DFT results

Task: estimate the ωB97X-D3(BJ) result for the transition state of the gas-phase protolysis TaH3Cp2 + HBr → TaH2Cp2Br + H2 (singlet path).
Answer: length of the forming H–H bond 0.77 Å and Mayer bond order of the nascent H–H bond 0.82

Q: What does ωB97X-D3(BJ) give for the transition state of the gas-phase protolysis MoHCp(CO)3 + HCl → MoCpCl(CO)3 + H2 (singlet path)?
A: The length of the forming H–H bond is 0.81 Å and the Mayer bond order of the nascent H–H bond is 0.68.

Q: What does ωB97X-D3(BJ) give for the transition state of the gas-phase protolysis NbH3Cp2 + HCOOH → NbH2(HCOO)Cp2 + H2 (singlet path)?
A: The length of the forming H–H bond is 0.78 Å and the Mayer bond order of the nascent H–H bond is 0.82.